- W2Nb2S4TeSe3 [No. 6]: rVV10 (remark: doubtful: the cell and its end members may not have kept one structure) enthalpy of mixing ΔH_mix from the R3m end members WNbS2Se2 and WNbS2Te2 1.910 meV per atom
- WNbS2TeSe [Pm]: rVV10 (remark: doubtful: the cell and its end members may not have kept one structure) enthalpy of mixing ΔH_mix from the R3m end members WNbS2Se2 and WNbS2Te2 -4.312 meV per atom